Calculated properties

We ran r2SCAN on HSE06 geometries on the point defect Taᵢ in Si (charge 0, spin 1/2, about C3v symmetry, nucleus: Si with 4 Si at 2.35 to 2.36 Å, 6.09 Å from the atom with the most spin, mean of 6 alike) (remark: sensitive to the k-mesh) and found that its Voronoi spin population of the atom is 0.006 electrons.